## Al3InSi2S2 [C2]
PET-MAD-S 1.6 (machine-learned potential) results
B$_{0}$: 65 GPa

## Pb$_{3}$NbZr$_{2}$Mg$_{6}$ [C2/m, No. 12]
DFT (PBEsol) results
B$_{0}$: 72 GPa

## zinc-blende GaSb [F-43m, No. 216], at 2 GPa
PET-OMAD-S (machine-learned potential) results
B$_{0}$: 57 GPa
measured: GaSb (zincblende, F-43m) at ambient pressure: bulk modulus = 56 GPa

## K5H4F [R-3m]
DFT (PBEsol) results
B$_{0}$: 17 GPa

## Pb$_{2}$SnO$_{6}$ [C2/m, No. 12]
HSE06 hybrid DFT results
B$_{0}$: 109 GPa

## Sc$_{2}$GeSb [R-3m, No. 166]
DFT (PBEsol) results
B$_{0}$: 75 GPa

## Sn$_{2}$In$_{2}$Cd$_{3}$MgSr$_{2}$ [C2, No. 5]
r2SCAN meta-GGA results
B$_{0}$: 45 GPa

## AgW$_{5}$ [Cmmm, No. 65]
EAM (force field) results
B$_{0}$: 255 GPa

## Mg2Si2PSb3 [C2]
DFT (PBEsol) results
B$_{0}$: 52 GPa

## AlAgZr [P-6m2, No. 187]
SOGGA results
B$_{0}$: 120 GPa

## PtTa$_{3}$N [Pm-3m, No. 221]
BEEF-vdW results
B$_{0}$: 253 GPa

## Ba3Ta2O8 [R-3m]
DFT (PBEsol) results
B$_{0}$: 75 GPa

## Al$_{5}$Sb$_{3}$Te$_{3}$ [Pmm2, No. 25]
PET-MAD-S 1.6 (machine-learned potential) results
B$_{0}$: 37 GPa

## Cd$_{7}$S$_{4}$Te$_{2}$Se [Imm2, No. 44]
Stillinger-Weber (force field) results
B$_{0}$: 54 GPa

## Ag$_{3}$In$_{2}$Sr [P6/mmm, No. 191]
MACE-MPA-0 (machine-learned potential) results
B$_{0}$: 48 GPa

## Al$_{3}$IrCa [I4mm, No. 107]
DFT (PBEsol) results
B$_{0}$: 83 GPa

## InHf$_{2}$N [P6$_{3}$/mmc, No. 194]
HSE06 hybrid DFT results
B$_{0}$: 155 GPa

## Ga3AlSb3N [Pmm2]
DFT (PBEsol) results
B$_{0}$: 62 GPa

## Na$_{2}$KSb [Fm-3m, No. 225]
DFT (PBEsol) results
B$_{0}$: 21 GPa

## zircon-type BTaO$_{4}$
DFT (PBEsol) results
B$_{0}$: 292 GPa

## Y$_{10}$BC [C2/m, No. 12]
SevenNet-l3i5 (machine-learned potential) results
B$_{0}$: 45 GPa

## AlSc$_{3}$O [Pm-3m, No. 221]
DFT-LDA results
B$_{0}$: 119 GPa

## InLa$_{2}$Ge [Amm2, No. 38]
DFT (PBEsol) results
B$_{0}$: 58 GPa

## RhPtMo$_{6}$ [Pm-3, No. 200]
PET-OMAD-S (machine-learned potential) results
B$_{0}$: 265 GPa